Simulation summary

Task: estimate the B3LYP-D4/C-PCM with 12 explicit outer waters result for aqueous [Co(C2H3O2)2(H2O)4]⁺ (octahedral, singlet, ligand bound by 2 carboxyl O; ligand, in any protonation state: acetate).
Answer: ⟨r(Co–O_carboxyl)⟩ 1.909 Å, mean cobalt–oxygen distance for inner-sphere water ligands 1.927 Å, number of H-bonds donated to outer-shell waters 6 and total number of HBs accepted from the outer solvating waters 5